Simulation summary

crystal, space group, functional, remark, energy of mixing from ScTiP and HfTiP in the P4/nmm structure [meV/atom]
Ti2ScHfP2, "P4mm, tetragonal", vdW-DF, doubtful: it includes the strain energy of another functional's geometry, -2.282